Simulation summary

At the r²SCAN+SOC level, VWCN (space group P3m1) shows a density of states within about 0.2 eV of the Fermi level of 0.178 states/eV per atom and a mean Fermi velocity of 2.686 10⁵ m/s. According to DFT (PBEsol), Ga2Al3P2N3 (space group R3m) has a density of states within about 0.2 eV of the Fermi level of 0.082 states/eV per atom, a shear modulus (Hill average) of 60.02 GPa, a Young's modulus (Hill average) of 154.9 GPa, an elastic constant C11 of 200.9 GPa, an elastic constant C12 of 77.17 GPa and an elastic constant C13 of 69.24 GPa. At the BLYP level, HfIr2In (space group I4/mmm) shows a formation energy of -0.6 eV per atom. At the PET-MAD-S 1.6+D3(BJ) (machine-learned potential) level, GaBr (gallium(I) bromide) (space group Cmcm) (remark: doubtful: it relaxed to a cell whose proportions differ from the given one's by over 8%) shows a volume of 29 Å³ per atom. According to DFT (PBEsol), ScZnGa5 (space group P4/mmm) has a bulk modulus of 70 GPa. According to AM05+SOC, D019 Ni3In (-2.4% axial strain in the [1-100] direction) has a magnetic moment of 0.1 μB per atom. According to DFT (PBEsol), YGaSe2 (space group Pm) has a mean distance from the Y site to its 9 nearest neighbours of 2.969 Å. At the DFT-LDA level, Ga6N5As (space group P31m) shows a hole mass (harmonic mean over directions) of 0.351 m_e. At the r2SCAN meta-GGA level, Si7Ge5P16 (space group P1) shows a hole mass (harmonic mean over directions) of 1.698 m_e, a highest zone-centre vibration of the computed cell of 520.8 cm⁻¹ and an energy of mixing from Si3P4 and Ge3P4 in the P31c structure of 2.374 meV/atom. According to DFT (PBEsol), Rb2CaMgF6 (space group Fm-3m) (under 4.5 GPa pressure) has a computed band gap of 7.3 eV. At the HSE06+D3(BJ) level, CuBr3 (space group C2/m) shows a lowest optical phonon at the zone centre (negative if imaginary) of -101.5 cm⁻¹. At the rVV10 level, Cl3F (space group Cmc21) (at 8 GPa) shows a volume of 18 Å³ per atom. At the AM05 level, Mg4MnSe2Te3 (space group Imm2) (remark: not the ground state) shows a formation energy of -0.8 eV per atom. At the PET-OMat-S (machine-learned potential) level, V2Fe (space group P-3m1) (cell parameters taken from V2Ru) (remark: without LO-TO splitting) shows a highest zone-center phonon of 253 cm⁻¹. According to DFT (PBEsol), RuRhInSn (space group F-43m) has a density of states within about 0.2 eV of the Fermi level of 0.547 states/eV per atom, a mean Fermi velocity of 3.606 10⁵ m/s, a shear modulus (Hill average) of 55.97 GPa, a Young's modulus (Hill average) of 152.3 GPa, an elastic constant C11 of 234.6 GPa and an elastic constant C12 of 155.7 GPa. According to r2SCAN meta-GGA, Ni2AuSn2 (space group P3m1) has a formation energy of -0.2 eV per atom.